Q: What does a learned potential (on structures that it relaxed and DFT didn't) give for Na3BeAlSi2O8 (space group P21212) (ion: Na, by: vacancy, directions: 1)?
A: The MLIP migration energy for vacancy-mediated Na diffusion along the most favorable pathway is 0.62 eV.